With DFT (r2SCAN), we obtain for Ca2Pd3Al5 (Ibam) a spectral extent of optical hyperbolicity of 0.00 eV and an absorptive part ε2 of the interband dielectric function averaged from 800 to 2500 nm of 42.
With DFT (r2SCAN), we obtain for Cu₂MgLa₃ (P4/mmm) a spectral extent of optical hyperbolicity of 0.00 eV and an absorptive part ε2 of the interband dielectric function averaged from 800 to 2500 nm of 32.
With DFT (r2SCAN), we obtain for BiAu₁₀La (Pmmm) a spectral extent of optical hyperbolicity of 0.00 eV and an absorptive part ε2 of the interband dielectric function averaged from 800 to 2500 nm of 46.
With DFT (r2SCAN), we obtain for VTaB₂ (Amm2) a spectral extent of optical hyperbolicity of 0.00 eV and an absorptive part ε2 of the interband dielectric function averaged from 800 to 2500 nm of 42.